Simulation summary

Within r2SCAN+rVV10, monoclinic HfTaSe4 (space group C2/m, #12) is found to have a density of 7.95 g cm⁻³, an energy above the lowest-energy combination of other phases of 44 meV atom⁻¹, an E_coh of 5.50 eV per atom and a DOS at EF of 0.34 per eV per atom. Within r2SCAN+rVV10, hexagonal BaZnGeO4 (space group P6_3, #173) is found to have a density of 5.19 g cm⁻³, an energy above the lowest-energy combination of other phases of 18 meV atom⁻¹ and an E_coh of 5.06 eV per atom.